Computed values

## orthorhombic strontium molybdenum tungsten oxide (Sr4MoWO8) [Cmmm]
AM05 results
remark: doubtful: the cell and its end members may not have kept one structure
alloy formation enthalpy from the I4/mmm parent compounds Sr2MoO4 and Sr2WO4: -8.130 meV per atom